First-principles data

## GeTe (space group No. 160), polar rhombohedral phase, tension in the [10-1-1] direction, other stresses zero
DFT (r2SCAN) results
lateral strain in the [-12-10] direction at 1% elongation: 0.0 %
lateral strain in the [-12-10] direction at 2.5% elongation: 0.0 %
lateral strain in the [-12-10] direction at 5% elongation: -0.1 %
lateral strain in the [-12-10] direction at 5.6% elongation: -0.2 %
lateral strain in the [-12-10] direction at 6.2% elongation: -0.3 %
lateral strain in the [-12-10] direction at 6.9% elongation: -0.3 %

## Al₃Ta (space group No. 139), D0₂₂ structure, uniaxial compression along [001], other stresses relaxed
DFT (r2SCAN) results
lateral strain ε_lat normal to the plane containing the load axis and [100] at 12% longitudinal compressive strain: 3.5 %
lateral strain ε_lat normal to the plane containing the load axis and [100] at 14% longitudinal compressive strain: 4.7 %
lateral strain ε_lat normal to the plane containing the load axis and [100] at 15% longitudinal compressive strain: 5.4 %
lateral strain ε_lat normal to the plane containing the load axis and [100] at 16% longitudinal compressive strain: 6.2 %